Simulation summary

Ga2H6Ra (R3m); HSE06; computed direct band gap: 3.477 eV
HfNb2S6 (P-31m); r²SCAN+D3(BJ) (remark: without LO-TO splitting); highest Γ-point phonon frequency: 373 1/cm